DFT results

Calculations on a Cl–Re defect pair (Cl_Se–Re_W) in 2H-tungsten diselenide (2H phase, at the experimental lattice parameters, q = 0) with r²SCAN (remark: such values missed their lab check, which had only other elements) yield an initial-state W 4f core-level binding-energy shift relative to the perfect crystal, averaged over 2 atoms 2.5 Å from the defect center of 0.22 eV, a mean Se 3d BE shift vs. defect-free bulk in the initial-state approximation (2 atoms 2.6 Å from the defect centre, lower-valued of 2 groups at this distance) of 0.04 eV, a Se 3d BE shift vs. defect-free bulk in the initial-state approximation (single atom 2.6 Å from the defect centre, higher-valued of 2 environments at this distance) of 0.13 eV, an initial-state Se 3d core-level shift ΔEB with respect to the perfect crystal for the atom at 3.5 Å from the defect centre of 0.00 eV, an initial-state W 4f core-level binding-energy shift relative to the perfect crystal, averaged over 2 atoms 3.5 Å from the defect center of 0.04 eV and an initial-state Se 3d core-level binding-energy shift relative to the perfect crystal, averaged over 2 atoms 3.7 Å from the defect center of 0.02 eV.